Computed values

Calculations on wurtzite BAs (pressurized to 16 GPa) with r2SCAN meta-GGA yield a change in volume of -8.882 %.
Calculations on 2H-MoTe2 (space group P63/mmc) (at 2 GPa) with r2SCAN+rVV10 yield a change in volume of -4.608 %.